Calculated properties

- fluorite-type CoSi$_{2}$ in Fm$\bar{3}$m: r2SCAN with the RPA's correction mean energy of a set of vacancies with the RPA's correction 1.57 eV
- Pt$_{2}$Re in Immm: r2SCAN with the RPA's correction mean energy of a set of vacancies with the RPA's correction 1.61 eV